Computed values

PBEsol on rescaled r2SCAN geometries gives an additional He atom in a-W2N (mean over cells, most stable site half filled in equilibrium with ideal He gas) (remark: not checked against measurements; a cell of the glass isn't fully settled; a learned potential made the glass) a log10 of the gas pressure in bar (25 °C) of 23.0, a log10 of the gas pressure in bar (100 °C) of 19.6 and a log10 of the gas pressure in bar (400 °C) of 13.5.
PBEsol on rescaled r2SCAN geometries predicts that an extra O atom in amorphous Cu50Zr50 (mean over cells, most stable site half filled in equilibrium with ideal triplet O2 gas) (remark: not checked against measurements; a site's energy may be too low, if the glass itself settled; a most stable site has a host atom moved to another place, and a lower one may have been missed; a learned potential made the glass) has a log10 of the gas pressure in bar (25 °C) of -183.1, a log10 of the gas pressure in bar (100 °C) of -144.5 and a log10 of the gas pressure in bar (400 °C) of -76.2.
r2SCAN predicts that an additional H atom in a-W4N (average over simulation cells, lowest-energy site half occupied, in equilibrium with H2 treated as an ideal gas) (remark: not checked against measurements; a learned potential made the glass) has a log10 of the gas pressure in bar (25 °C) of -0.1, a log10 of the gas pressure in bar (100 °C) of 1.2 and a log10 of the gas pressure in bar (400 °C) of 3.8.